First-principles data

reaction AlH3(N(CH3)3)* → AlH3* + N(CH3)3* on Al-terminated Al3Ta(110) precovered with 5.7 I per nm², slab cell with a surface area of 1.4 nm² / harmonic transition-state theory on r²SCAN+rVV10//rev-vdW-DF2 (remark: the same calculation in rev-vdW-DF2 missed its lab check on clean surfaces' barriers; the layer rearranges into a higher form than its reference, and a lower one may exist; an adsorbed state may be short-lived; the surface itself rearranges; only an estimate, as no saddle converged; may be too fast, as any rise to the separated fragments isn't counted) / decadic logarithm of the forward rate coefficient in s⁻¹ at 200 °C 0.6 / decadic logarithm of the forward rate coefficient in s⁻¹ at 300 °C 3.0 / decadic logarithm of the forward rate coefficient in s⁻¹ at 400 °C 4.6
reaction Ru(CH2CHCH2)2(cod)* → Ru(CH2CHCH2)(cod)* + CH2CHCH2* on Ru(0001) precovered with 7.5 NH per nm², 1.59 nm² cell, cod: 1,5-cyclooctadiene / harmonic transition-state theory on RPBE//rev-vdW-DF2 (remark: the layer has a lower arrangement that the search missed; may be too fast, as any rise to the separated fragments isn't counted) / log10 of the reactive sticking coefficient at 300 °C, neglecting site blocking by the layer -22.7
isolated slab with 5 metal-atom layers built from bulk antipolar Pbca ZrO₂ in the (211) orientation, indices for (a, b, c) = (10.1, 5.3, 5.1) Å, 3 HF(ads) per 91 Å² on each side / r²SCAN+rVV10 (remark: not checked against measurements; sensitive to the arrangement of H) / absolute difference in E_vac between the top and bottom surfaces 0.00 eV / ionization energy shift with respect to the bare film (referenced to the bulk band edge, average of both faces) -0.25 eV
amorphous InGaZnO4 with 6.9 OH per nm², band of the O-H stretch of hydrogen-bonded OH bonded to Ga and In (the higher in wavenumber of 2 such; one mode per cell) at the reacting site before the step O-SiH2(NEt2)* + H2O → O-SiH2(OH)* + HNEt2 (earlier: SiH2(NEt2)2 binds at O-H and loses NEt2 as HNEt2), 1.2 nm² cell / DFT-PBEsol (remark: one small patch, and a learned potential made the glass) / average length of the bonds undergoing the stretching vibration 0.999 Å
S-substituted beta-Ga₂O₃ (C2/m, O-site fraction 1.11%, dopant concentration 6.3×10²⁰ cm⁻³), neutral dopant array, 3 Ga nearest neighbours (1 tetrahedral), unrelaxed cell (undoped r2SCAN lattice), SOC off / LAK on r²SCAN geometries (remark: the same calculation in HSE06 missed its lab check; other states lie between the host-like edges) / calculated shift in bandgap energy from the undoped to the doped crystal (host-like band edges) 0.109 eV
gas-phase formation of W(NH₂)₃Br₂ and HBr from W(NH₂)₂Br₃ and NH₃ by protonolysis / transition-state theory with Eckart tunneling on ωB97M-V//ωB97X-D3(BJ) (remark: this method missed its lab check on rates; strong spin-orbit coupling is left out) / log10(k∞/cm³ molecule⁻¹ s⁻¹) at 100 °C -15.0 / log10(k∞/cm³ molecule⁻¹ s⁻¹) at 200 °C -14.7 / log10(k∞/cm³ molecule⁻¹ s⁻¹) at 300 °C -14.4 / log10(k∞/cm³ molecule⁻¹ s⁻¹) at 400 °C -14.3
substrate-free HfO₂ film 8 cation layers thick, cut parallel to the (112) plane of the tetragonal P42/nmc crystal, indices for (a, b, c) = (3.6, 3.6, 5.2) Å, 3 HF(ads) per 36 Å² on each side / r²SCAN on r²SCAN+rVV10 geometries (remark: not checked against measurements; the bare film is only metastable; it may have no barrier to the lower form; only metastable) / adsorption energy per HF relative to the bare film (negative if favorable) -2.200 eV
Pbca ZrO₂ doped with 3.12% Mg on the cation sublattice, with 1.56% charge-compensating plus 1.56% uncompensated vacancies on the O sublattice, fully relaxed, single Zr₃₁MgO₆₂ SQS / r²SCAN+rVV10 / Bader charge of Mg (average) 1.77 e / Bader charge of Zr (average) 2.65 e / Bader charge of O (average) -1.35 e
α-quartz SiO2 in P3221, Al on Si's site next to Ge on Si's site, net spin 2 μB at charge +1 and 1 μB at charge 0, in a metastable form at charge +1 / DFT-r2SCAN (remark: the pair isn't bound at some charges; one charge would lose its carrier to a band; depends on the cell's size) / offset ΔQ of the potential energy curve minima for charge states +1 and 0 0.80 amu^½ Å / maximum atomic displacement between charge states +1 and 0 0.07 Å
hafnon (hafnium silicate), Al–Ti defect pair (Al_Si–Ti_Hf), q = +1, S = 1, approximate C1 symmetry / r²SCAN on HSE06 geometries / spin population summed over all Al atoms -0.01 electrons / spin population summed over all Hf atoms -0.03 electrons / spin population summed over all O atoms 2.08 electrons / spin population summed over all Si atoms -0.01 electrons / spin population summed over all Ti atoms -0.03 electrons
amorphous gallium-zinc oxide (2:1 Ga:Zn), O atom (bonded to 2 Ga and 1 Zn; 2.85 Å from the defect) at an O vacancy holding one H (charge -1; as H on metal; the missing O was bonded to 2 Ga and 2 Zn; nearest metals Ga at 1.6 Å, Ga at 2.1 Å, Zn at 2.4 Å, Zn at 3.3 Å and Zn at 3.4 Å) / DFT-r2SCAN (remark: such values missed their lab check; a learned potential made the glass; metals trap two of the electrons; includes a lasting rearrangement of the glass) / ¹⁷O quadrupole coupling constant (C_Q) 5.41 MHz / η (EFG) 0.70
HCl-modified H-Si(111) (originally one H on each top Si, 5.2 HCl/nm² added), recoil ejection of H from the surface, H coordinated to 1 Si of the surface and sitting 2.27 Å below the top atom, one run after a 4.203 eV kick straight out along the normal, lateral cell area 1.15 nm², 0 K / r²SCAN molecular dynamics / potential energy gained by the system at time 1.94 fs 0.52 eV / potential energy gained by the system at time 4.11 fs 1.64 eV / potential energy gained by the system at time 6.85 fs 2.70 eV / potential energy gained by the system at time 11.13 fs 3.28 eV / potential energy gained by the system at time 17.61 fs 3.66 eV / potential energy gained by the system at time 29.04 fs 3.91 eV
initially bare Rh(100), after adsorbing 20.9 Cl per nm², reaction Cl(g) → Cl(surface), 1.15 nm² cell / rev-vdW-DF2//r²SCAN+rVV10 (remark: r2SCAN+rVV10 missed its lab check; a rebuilt layer, which a real surface needn't reach; r2SCAN+rVV10's magnetism here may be an artefact) / ΔEr averaged over coverage from 0 to this value -2.59 eV
cadmium telluride, Ag–Cl defect pair (Ag_Cd–Cl_Te), charge state 0 / DFT-r2SCAN (remark: such values missed their lab check, which had only other elements) / initial-state Te 3d BE shift vs. the perfect crystal (avg. of 3 atoms, 3.5 Å from defect center) -0.21 eV / initial-state Cd 3d BE shift vs. the perfect crystal (avg. of 3 atoms, 3.7 Å from defect center) 0.18 eV / initial-state Te 3d BE shift vs. the perfect crystal (avg. of 2 atoms, 4.8 Å from defect center) 0.07 eV / initial-state Cd 3d BE shift vs. the perfect crystal (avg. of 3 atoms, 5.8 Å from defect center) -0.11 eV / initial-state Te 3d BE shift vs. the perfect crystal (avg. of 3 atoms, 5.9 Å from defect center) 0.08 eV
initially bare Au(111), after adsorbing 3.4 Cl per nm², reaction Cl(g) → Cl(surface), 0.87 nm² cell / r²SCAN+rVV10 (remark: this method missed its lab check) / ΔEr averaged over coverage from 0 to this value -2.61 eV
bare Al(111) slab, C atom (in C4F4; bonded to C, and to 3 Al of the surface) of reacted hexafluorobutadiene (split into 2 × F (on Al) and C4F4 (on Al)), at a coverage of 0.91/nm² / PBEsol ΔSCF on r²SCAN+rVV10 geometries (remark: its lab check passed, but had no case like this; other products may be lower) / C 1s core-level binding energy relative to EF (calibrated against one experimental peak) 282.70 eV
clean tantalum (110) surface, reaction Et* → CH2=CH2* + H* (ligand's decomposition on a metal; following C2H6 → Et* + H), in-plane supercell area 1.23 nm² / RPBE//r²SCAN+rVV10 / reaction barrier 0.32 eV / Ea,rev 0.74 eV
amorphous In-Ga oxide (In:Ga = 3:1), O atom (bonded to 3 In; 2.85 Å from the defect) at interstitial H (charge -1; as a hydroxyl; nearest metals In at 2.5 Å, In at 2.6 Å, In at 2.8 Å, In at 3.0 Å and In at 3.3 Å) / DFT-r2SCAN (remark: such values missed their lab check; a learned potential made the glass; it may ionize in a larger cell; metals trap two of the electrons, and in HSE06 such forms are almost never as stable as charge +1) / ¹⁷O quadrupole coupling constant (C_Q) 4.54 MHz / η (EFG) 0.53
the reaction SiH2Cl2* → SiH2Cl* + Cl* on Si-terminated TaSi2(10-12) precovered with 3.9 N(CH3)2 per nm², 1.53 nm² cell / RPBE//rev-vdW-DF2 (remark: the layer rearranges into a higher form than its reference, and a lower one may exist; it binds differently on the clean surface; further bonds break past the saddle) / coverage-induced shift of the transition-state energy from its clean-surface value, both relative to the gas phase 1.64 eV
bixbyite In2O3 in Ia-3, Te on O's site, net spin 1 μB at charge +3 and 0 μB at charge +2, in a metastable form at charge +2 / DFT-HSE06 (remark: it has rearranged away from the named sites; one charge is never the lowest (negative U)) / offset ΔQ of the potential energy curve minima for charge states +3 and +2 4.98 amu^½ Å / maximum atomic displacement between charge states +3 and +2 0.39 Å
reaction Al(CH3CH(CH2)CH3)3* → Al(CH3CH(CH2)CH3)2* + CH3CH(CH2)CH3* on Al-terminated θ-CuAl2(001) precovered with 7.1 Cl per nm², slab cell with a surface area of 1.83 nm² / harmonic transition-state theory on optB88-vdW//rev-vdW-DF2 (remark: the same calculation in rev-vdW-DF2 missed its lab check on clean surfaces' barriers; the surface itself rearranges; the layer rearranges into a higher form than its reference, and a lower one may exist; any barrier to entering the layer is left out; may be too fast, as any rise to the separated fragments isn't counted) / log10 of the reactive sticking coefficient at 300 °C, neglecting site blocking by the layer -5.2
WCl₆* → WCl₅* + Cl* on the Si-terminated tetragonal WSi₂(112) surface with 3.2 N(CH₃)₂/nm² preadsorbed, slab cell with a surface area of 1.24 nm² / RPBE//rev-vdW-DF2 (remark: the top lies below the separated reactants or products) / coverage-induced shift of the transition-state energy from its clean-surface value, both relative to the gas phase 1.14 eV
Al₃O₃N (amorphous), reaction Al-O + NH3 → Al-NH2 + H-O of one molecule with one Al-O bond, at one Al–O bond (1.98 Å) chosen for its low-lying transition state, where the attacked Al has 4 O and 1 N neighbors and the leaving O has 3 Al, at 89° and 138° to the bond / PBE0-D3(BJ) on r²SCAN+rVV10 geometries (remark: barely checked against measurements; a learned potential made the glass; other bonds change too; probably about 0.2 eV too low, to judge by coupled cluster on molecules; the search is unsure in glasses with a metal; includes the molecule's move from another atom, where it may react more easily; the attacked bond doesn't fully break; a higher saddle may lie on the way) / Ea (from the molecule's lowest state next to the bond) 0.55 eV
the aqueous oxidation of the Si-Si bond of SiH(SiH3)(OH)-SiH3 (a cluster model of silicon) by H2O2 with F⁻, 3 further explicit waters, etchant at 1 mol/L, its parts already together, multistep oxidation / DLPNO-CCSD(T)/CBS//B3LYP-D4 plus ωB97M-V/SMD solvation (remark: this method missed its lab check) / largest free energy barrier at 25 °C measured from the reactants or any preceding minimum 62.4 kJ/mol / log10 of the Eyring rate constant per bond (s⁻¹) at 25 °C and 1 M preassociated etchant 1.9